Simulation summary

C₁₆H₁₆N₂S₄ (#2) by r2SCAN+D3(BJ) => theoretical minimum direct band gap 2.073 eV
Ti₂NiAl₂ (#160) by DFT-r2SCAN => density of states within about 0.2 eV of the Fermi energy 0.754 states/eV per atom
Co2Si-type dinickel germanide by AM05 => density of states within about 0.4 eV of the Fermi energy 0.467 states/eV per atom
InPtAu₆ (#139) by DFT-r2SCAN => mean atomic volume 17.6 A^3/atom